We ran PBE0-D3(BJ)/SMD//B3LYP-D4 on the aqueous cleavage of the In-P bond of In(OH)2(H2O)-PH2 (a cluster model of InP) by HBr (3 further explicit waters, etchant at 1 mol/L, its parts already together, a path on which the metal first binds the new group) (remark: this method missed its lab check; a lower path may exist; the metal has fewer neighbors than in many solids, so may react far more easily than its film; the metal may hold too few waters; ωB97M-V's barriers on metals are below measured ones) and found that its Δ‡G at 25 °C (greatest increase from the reactants or any preceding local minimum) is 130.4 kJ mol⁻¹ and its log10 of the pseudo-first-order Eyring rate constant per bond in s⁻¹ at 25 °C and 1 mol/L preassociated etchant is -10.1.